Q: What does HSE06 give for ordered Sc0.5Al0.5N [R-3m, rhombohedral]?
A: The theoretical minimum direct energy gap is 3.88 eV.

Task: estimate the HSE06 result for RbScS2 [R-3m, rhombohedral].
Answer: theoretical minimum direct energy gap 3.68 eV

Q: What does HSE06 give for WTeO6 [P2_1/c, monoclinic]?
A: The theoretical minimum direct energy gap is 3.44 eV, the volumetric mass density is 6.77 g/cm^3 and the formation energy ΔE_cp relative to the most competing phases is 29 meV per atom.

Q: What does HSE06 give for NiCr2S4 [C2/m, monoclinic]?
A: The theoretical minimum direct energy gap is 1.34 eV.

Task: estimate the r2SCAN+rVV10 result for Hg4As2BrCl [Pmma, orthorhombic].
Answer: theoretical minimum direct energy gap 0.68 eV

Task: estimate the HSE06 result for ThH2Br2 [R-3m, rhombohedral].
Answer: theoretical minimum direct energy gap 3.75 eV

Task: estimate the HSE06 result for LiAgO [P-6m2].
Answer: theoretical minimum direct energy gap 2.63 eV

Q: What does HSE06 give for NaBO2 [R-3c, rhombohedral]?
A: The theoretical minimum direct energy gap is 4.86 eV.